First-principles data

Formula & Symmetry & Case & Functional & Remark & Result \\
\hline
diamond cubic elemental silicon & No. 227 & interstitial H atom complexed with a substitutional C atom, spin-polarized, total moment 0 μB at charge state +1 and 1 μB at charge state 0 & DFT (r2SCAN) & one charge would lose its carrier to a band & mass-weighted structural difference ΔQ = (Σ m$_{i}$ ΔR_i²)^½ between charge states +1 and 0 0.91 amu^½ Å; max. atomic displacement, +1/0 0.09 Å \\
amorphous In-Ga-Zn oxide (In:Ga:Zn = 2:1:1) & - & O atom (neighbours In at 2.09 Å (which has 6 O), In at 2.12 Å (4 O), In at 2.16 Å (5 O); 3.0 Å from the defect) at an O vacancy (charge +1; the missing O was bonded to 2 In and 1 Ga; nearest metals Ga at 1.8 Å, In at 2.1 Å, In at 2.4 Å, In at 2.8 Å and Ga at 3.4 Å) & LAK on r2SCAN geometries & not checked against measurements; a learned potential made the glass; this form is never the stable one in HSE06 & ¹⁷O isotropic hyperfine coupling constant -47.2 MHz; ¹⁷O hyperfine principal value (smallest in magnitude) -36.2 MHz; intermediate-magnitude principal value of the ¹⁷O hyperfine tensor -36.3 MHz; largest-magnitude principal value of the ¹⁷O hyperfine tensor -69.2 MHz \\
one Zr atom on free-standing monolayer graphene with a pore from four removed atoms (one C and its three nearest neighbours) edged by 6 atoms each bearing one H & - & - & rev-vdW-DF2 on r2SCAN+rVV10 geometries & not checked against measurements; assumes that the spin changes freely; leaving the opening costs more & through-sheet diffusion barrier from where the atom lands 0.06 eV; through-plane migration barrier across the sheet from the deepest site 0.35 eV \\
amorphous In-Ga-Zn oxide (In:Ga:Zn = 1:2:1) & - & O atom (neighbours Ga at 1.85 Å (which has 4 O), Ga at 1.86 Å (3 O), Zn at 2.02 Å (4 O); 3.07 Å from the defect) at an O vacancy (charge +1; the missing O was bonded to 3 Ga; nearest metals Ga at 1.7 Å, Ga at 2.7 Å, Ga at 3.2 Å, Zn at 3.3 Å and Zn at 3.4 Å) & HSE06 on r2SCAN geometries & a learned potential made the glass; this form is never the stable one in HSE06 & N$_{s}$↑ − N$_{s}$↓ in the atom's PAW sphere 0.008 electrons; α minus β p-electron population in the atom's PAW sphere 0.061 electrons \\